| Crystal | System | Functional | Remark | Result |
|---|---|---|---|---|
| amorphous SiO2 with 4.1 OH groups per square nanometer | reaction OH* + EtSH → SEt* + H2O (surface group's replacement), surface supercell of 1.45 nm² | ωB97M-V//r²SCAN+rVV10 | not checked against measurements; one patch of a glass that a learned potential made | Ea from the adsorbed state 2.06 eV; apparent barrier referenced to separated reactants 1.32 eV; activation energy of the reverse reaction starting from the adsorbed products 1.05 eV |
| H-terminated Si(110) (one H per top-layer Si atom) | reaction Si-H* + SiMe3(NMe2) → Si-SiMe3* + HNMe2 (SiMe3(NMe2) = (dimethylamino)trimethylsilane), supercell area of 1.25 nm² | ωB97M-V//r²SCAN+rVV10 | r2SCAN+rVV10 missed its lab check on barriers; a higher saddle may lie on the way; the saddle covers only part of the step | activation barrier relative to the adsorbed state 1.76 eV; transition-state energy referenced to the reactants at infinite separation 1.24 eV |
| otherwise clean AlN(11-20) | reaction NH3(g) + H* → NH2* + H2(g) (exchange with a surface group; the molecule's H atom bonds to the surface group's H atom, and the rest of the molecule stays on the surface) at a surface Al atom, 1.07 nm² cell | ωB97M-V//r²SCAN+rVV10 | not checked against measurements; a higher saddle may lie on the way; the barrier may be largely the molecule's release from another site | Ea from the adsorbed state 1.89 eV; apparent barrier referenced to separated reactants -0.23 eV; activation energy of the reverse reaction starting from the adsorbed products 0.74 eV |
| β-Si3N4(0001) with a mixed termination of 6.0 NH and 6.0 Cl per nm² | etch step (*N)2(*NH)SiCl + HCl(g) → (*N)2SiCl2···*NH2 (HCl adding across the Si-N back bond (to *NH)), in-plane cell area of 1.50 nm² | HSE06-D3(BJ)//r²SCAN+rVV10 with a CCSD(T) cluster correction | r2SCAN+rVV10 missed its lab check on barriers | Ea (from the adsorbed state) 2.13 eV; ΔE‡ measured from the separated reactants 1.97 eV; reverse barrier 0.10 eV; overall activation energy (maximum energy increase from any state to any subsequent state) 2.13 eV |
| amorphous Al2O3 surface bearing 7.2 OH groups per nm² | reaction OH* + Si(nBu)(OH)3 → C4H11O3Si* + H2O (Si(nBu)(OH)3 = butyltrihydroxysilane), supercell area of 1.11 nm² | r²SCAN+rVV10 | this method missed its lab check on barriers; one patch of a glass that a learned potential made; the slab has a lower form | activation barrier relative to the adsorbed state 0.55 eV; transition-state energy referenced to the reactants at infinite separation -1.50 eV |
| hydroxylated monoclinic-phase ZrO2 (-111), bridging OH site density 4.5 per nm² | reaction O-H* + O-Hf(C5H5)(NMe2)2* → (O)2Hf(C5H5)(NMe2)* + HNMe2 (later ligand exchange; following O-H* + HfCp(NMe2)3 → O-Hf(C5H5)(NMe2)2* + HNMe2; the grafted Hf is bonded to two O of the surface), surface supercell of 1.33 nm² | ωB97M-V//r²SCAN+rVV10 | r2SCAN+rVV10 missed its lab check on barriers | Ea 0.49 eV; activation energy of the reverse reaction starting from the adsorbed products 0.52 eV; Ea,overall incl. desorption (largest energy increase from any state to a later one) 0.58 eV |
| amorphous AlF3 | ligand transfer F* + Al(CH3)3 → CH3* + AlF(CH3)2, which hands CH3 to a top Al atom (originally bonded to 5 F), 1.39 nm² cell | HSE06-D3(BJ)//r²SCAN+rVV10 | r2SCAN+rVV10 missed its lab check on barriers; a higher saddle may lie on the way; one site of one small amorphous model | Ea from the adsorbed state 0.17 eV; energy of the TS referenced to the separated reactants -0.65 eV; Ea,rev (from the adsorbed products) 0.83 eV; Ea,overall (largest rise from any state to a later one, incl. desorption) 1.24 eV |
| Si0.5Ge0.5(100)-(2×1), with one H on each dimer atom | etch step (*Si)2Ge(OH)2 + H2O(g) + H2O(g) → (*Si)Ge(OH)3 + *SiH + H2O(g) (H2O breaking the Ge-Si back bond, with a second H2O as the proton's relay; once the site has reacted with 1 H2O), at the Ge that starts bonded to O at 1.79, O at 1.81, Si at 2.40 and Si at 2.41 Å, whose 2.40 Å bond breaks, 1.22 nm² cell | RPBE//r²SCAN+rVV10 | r2SCAN+rVV10 missed its lab check on barriers; one random arrangement of the alloy | Ea (from the adsorbed state) 2.50 eV; ΔE‡ measured from the separated reactants 2.06 eV; reverse barrier height measured from the adsorbed product state 1.66 eV |
| H-covered 4H-SiC(000-1) with bilayer steps, apart from the reacting sites | reaction H2O(g) → OH* + H* (dissociative adsorption; OH goes to the Si atom and H to the C atom) at an atom of a step's edge and a top atom bonded to it (bare Si and bare C), surface supercell of 2.62 nm² | HSE06-D3(BJ)//r²SCAN+rVV10 | r2SCAN+rVV10 missed its lab check on barriers | Ea from the adsorbed state 0.15 eV; apparent barrier referenced to separated reactants -0.83 eV; reverse barrier 2.99 eV |
| clean InN(10-10) | reaction Si (adatom) + In (top layer) → Si (top layer) + In (adatom) (an adatom's exchange into the top layer), 1.61 nm² cell | r²SCAN+rVV10 | not checked against measurements; a carrier lies partly on the slab's underside; its electronic state is in doubt | activation barrier from an intermediate 0.91 eV; reverse barrier 3.15 eV |
| clean Si(001)-(2×1) | reaction AsH3(g) → AsH2* + H* (dissociative adsorption; AsH2 goes to the Si atom and H to the P atom) at the two atoms of one dimer (bare Si and bare P), surface supercell of 2.36 nm² | rev-vdW-DF2//r²SCAN+rVV10 | r2SCAN+rVV10 missed its lab check on barriers; the adsorbed state is at another site | Ea from the adsorbed state 0.83 eV |
| pristine (100) surface of TiN | reaction CF3C2H4SH → C3H4F3S* + H* (by C-H scission, with the H going to the surface's N), supercell area of 1.16 nm² | rev-vdW-DF2//r²SCAN+rVV10 | r2SCAN+rVV10 missed its lab check on barriers | activation barrier relative to the adsorbed state 0.92 eV; transition-state energy referenced to the reactants at infinite separation 0.11 eV |
| bare Ru(0001) | reaction C2H5O* → C2H5* + O* at a full inhibitor layer of ethanol (bound by EtOH → C2H5O* + ½ H2; 5.7 per nm²), 1.57 nm² cell | optB88-vdW//r²SCAN+rVV10 | r2SCAN+rVV10 missed its lab check on layers' densities and losses; the reference surface relaxed to a lower form | Ea 1.42 eV |
| hydroxylated h-La2O3(0001) with 10.0 OH/nm² | reaction O-Hf(NMe2)3* + H2O → O-Hf(NMe2)2(OH)* + HNMe2 (co-reactant's ligand exchange; following O-H* + Hf(NMe2)4 → O-Hf(NMe2)3* + HNMe2; the grafted Hf is bonded to one O and two OH of the surface), surface supercell of 1.20 nm² | ωB97M-V//r²SCAN+rVV10 | r2SCAN+rVV10 missed its lab check on barriers; a higher saddle may lie on the way; the saddle covers only a later part of the step | E_act, measured from the start of the reaction coordinate 0.48 eV; apparent barrier referenced to separated reactants -0.72 eV; activation energy of the reverse reaction starting from the adsorbed products 0.05 eV; Ea,overall incl. desorption (largest energy increase from any state to a later one) 0.53 eV |
| clean Cu(111) | reaction C4H10O3P* + H2 → BuPO3H2 + H* at a full inhibitor layer of butylphosphonic acid (bound by BuPO3H2 → PC4H10O3* + ½ H2; 5.4 per nm²), supercell area of 1.48 nm² | r²SCAN+rVV10 | this method missed its lab check on layers' densities and losses; includes a rearrangement of the surface; other bonds change too; the saddle may be that of another motion; the top comes before the co-reactant splits | activation barrier relative to the adsorbed state 0.92 eV |
| anatase TiO2(001) surface hydroxylated with 4.7 singly coordinated (terminal) OH per nm² | reaction O-H* + MoO2Cl2 → O-MoO2Cl* + HCl (first ligand exchange), surface supercell of 1.28 nm² | RPBE//r²SCAN+rVV10 | r2SCAN+rVV10 missed its lab check on barriers; a more strongly bound state lies off this path | Ea from the adsorbed state 0.61 eV; Ea,overall incl. desorption (largest energy increase from any state to a later one) 0.64 eV |
| bare (-111) surface of monoclinic HfO2 | etch step CF3I(g) → CF3 (on 1 Hf and 1 O) + I (on 2 Hf) (CF3I breaking its C-I bond), cell area 1.31 nm² | HSE06-D3(BJ)//r²SCAN+rVV10 | not checked against measurements | Ea from the adsorbed state 2.04 eV; energy of the TS referenced to the separated reactants 1.30 eV; reverse barrier 4.44 eV; overall energy barrier (largest energy rise from any state to any later state) 2.04 eV |
| amorphous WO3 with 4.1 OH/nm² (model of the native oxide on W) | reaction C3H9OSi* + H2 → C3H10OSi + H* at a full inhibitor layer of (dimethylamino)trimethylsilane (bound by SiMe3(NMe2) + H* → SiC3H9* + C2H7N; 2.7 per nm²), supercell area of 1.46 nm² | r²SCAN+rVV10 | this method missed its lab check on layers' densities and losses; one patch of a glass that a learned potential made | activation barrier relative to the adsorbed state 2.32 eV; transition-state energy referenced to the reactants at infinite separation 2.25 eV; final-state energy with products adsorbed, relative to reactants at infinite separation 1.55 eV; reaction energy from the separated reactants to the separated products 1.87 eV; desorption energy of the gaseous by-product 0.32 eV |
| clean W(110) | reaction RuCpEt(CO)2 → Ru(C5H5)Et(CO)* + CO* (RuCpEt(CO)2 = dicarbonyl(cyclopentadienyl)(ethyl)ruthenium), supercell area of 1.13 nm² | rev-vdW-DF2//r²SCAN+rVV10 | r2SCAN+rVV10 missed its lab check on barriers; a higher saddle may lie on the way; an unconfirmed saddle | activation barrier relative to the adsorbed state 0.21 eV; transition-state energy referenced to the reactants at infinite separation -3.69 eV |
| silicon-rich hydrogenated amorphous silicon nitride (SiN:H) with 13% H (modelled as Si52N56H16) | reaction Si-N + H2 → Si-H + H-N of one molecule with one Si-N bond, at the bond with the lowest transition state found | r²SCAN+rVV10 | barely checked against measurements; the glass is a bond-switching model; probably about 0.2 eV too low, to judge by coupled cluster on molecules | barrier to reaction from the molecule's energetically most favourable state beside the bond 1.32 eV |